Simulation summary

Q: What does PBEsol on r2SCAN geometries give for a Sc-for-Mo substitution in molybdenum hemicarbide [Pbcn] (remark: not checked against measurements)?
A: The defect formation energy of dissolved Sc, chemical potentials fixed by bulk Sc and bulk Mo is -0.85 eV.

Task: estimate the optB86b-vdW on r2SCAN geometries result for a Be-for-Al substitution in gold dialuminide [Fm-3m] (remark: not checked against measurements).
Answer: defect formation energy of dissolved Be, chemical potentials fixed by bulk Be and bulk Al 0.88 eV

Q: What does optB86b-vdW on r2SCAN geometries give for a Na-for-Ir substitution in AlIr [Pm-3m] (remark: not checked against measurements)?
A: The defect formation energy of dissolved Na, chemical potentials fixed by bulk Na and bulk Ir is 2.63 eV.

Task: estimate the optB86b-vdW on r2SCAN geometries result for a Li-for-Si substitution in nickel disilicide [Fm-3m] (remark: not checked against measurements; may not be converged with the cell's size).
Answer: defect formation energy of dissolved Li, chemical potentials fixed by bulk Li and bulk Si -0.91 eV

Task: estimate the RPBE on r2SCAN geometries result for a Sb-for-N substitution in divanadium nitride [P-31m] (most stable of the symmetry-inequivalent sites) (remark: not checked against measurements).
Answer: defect formation energy of dissolved Sb, chemical potentials set by bulk Sb and N2 8.17 eV

Task: estimate the RPBE on r2SCAN geometries result for a substitutional Fe atom in osmium [P63/mmc] (remark: not checked against measurements).
Answer: solution energy of Fe relative to bulk Fe 0.27 eV

Task: estimate the RPBE on rescaled r2SCAN geometries result for N at a vacancy trap on the Si sublattice of pentatitanium trisilicide [P63/mcm] (Si vacancy creation plus N insertion beside 4 Ti, chemical potentials set by N2 gas and pure silicon) (remark: not checked against measurements; a site further from the vacancy may bind it more).
Answer: heat of solution without zero-point correction 1.53 eV and solution energy E_sol with r²SCAN ZPE 1.51 eV

Task: estimate the RPBE on rescaled r2SCAN geometries result for an interstitial C atom in wolfram [Pm-3n] (most favorable site, C 5-fold coordinated to W, μ_C referenced to CH4 consumed and H2 formed) (remark: the same calculation in r2SCAN missed its lab check on heats of solution).
Answer: heat of solution without zero-point correction 3.20 eV and solution energy E_sol with r²SCAN ZPE 2.67 eV

Q: What does DFT-r2SCAN give for a Co-for-Zr substitution in zirconium(IV) carbide [Fm-3m] (remark: not checked against measurements)?
A: The defect formation energy of dissolved Co, chemical potentials fixed by bulk Co and bulk Zr is 6.01 eV.

Q: What does PBEsol on r2SCAN geometries give for V on Os's site in OsAl [Pm-3m] (rich limits set by the pure elements or spontaneous vacancies, ignoring other compounds) (remark: not checked against measurements)?
A: The solution energy of V under Os-rich conditions, relative to bulk V is 0.42 eV and the solution energy of V under Al-rich conditions, relative to bulk V is -0.29 eV.

Task: estimate the PBEsol on r2SCAN geometries result for Zn on Ni's site in Ni2Al3 [P-3m1] (rich limits set by the pure elements or spontaneous vacancies, ignoring other compounds) (remark: not checked against measurements).
Answer: solution energy of Zn under Ni-rich conditions, relative to bulk Zn 1.39 eV and solution energy of Zn under Al-rich conditions, relative to bulk Zn -0.16 eV

Q: What does optB86b-vdW on r2SCAN geometries give for a Sc-for-Ta substitution in Ta4N5 [I4/m] (remark: not checked against measurements)?
A: The defect formation energy of dissolved Sc, chemical potentials fixed by bulk Sc and bulk Ta is -1.78 eV.